two-atom system of uncharged Ne and Mn in free space, lowest electronic state found, spin-unrestricted by scalar-relativistic r²SCAN => excess of α over β electrons at an interatomic distance of 0.125 Å 1, excess of α over β electrons at an interatomic distance of 0.15 Å 3, excess of α over β electrons at an interatomic distance of 0.2 Å 3, excess of α over β electrons at an interatomic distance of 0.25 Å 3, excess of α over β electrons at an interatomic distance of 0.3 Å 3, excess of α over β electrons at an interatomic distance of 0.35 Å 3
two-atom system of uncharged Ru and La in free space, lowest electronic state found, spin-unrestricted by scalar-relativistic LDA (remark: unlike r2SCAN's) => excess of α over β electrons at an interatomic distance of 0.6 Å 3, excess of α over β electrons at an interatomic distance of 0.7 Å 3
an isolated pair of neutral S and Cr atoms, lowest electronic state found, spin-unrestricted by scalar-relativistic PBE0 (remark: unlike r2SCAN's) => excess of α over β electrons at an interatomic distance of 0.4 Å 0.00, excess of α over β electrons at an interatomic distance of 1 Å 4, excess of α over β electrons at an interatomic distance of 1.4 Å 2
an isolated pair of neutral Rb and Cd atoms, lowest electronic state found, spin-unrestricted by scalar-relativistic MP2 (remark: unlike r2SCAN's) => excess of α over β electrons at an interatomic distance of 0.4 Å 1, excess of α over β electrons at an interatomic distance of 0.5 Å 1